Simulation summary

4H-silicon carbide, fluorine in an interstitial position (Fᵢ), 4H, q = -1
functional: DFT (r2SCAN)
F–Si interatomic distance (3 closest Si neighbours): 1.87 Å
harmonic fluorine–silicon stretch constant for the 3 closest silicon atoms: 1.5 eV/Å²
F–C interatomic distance (3 closest C neighbours): 2.26 Å
harmonic fluorine–carbon stretch constant for the 3 closest carbon atoms: 7.1 eV/Å²
F–C distance (4th to 6th nearest C atoms): 2.29 Å
F–C stretching force constant for the 4th to 6th nearest C atoms: 7.8 eV/Å²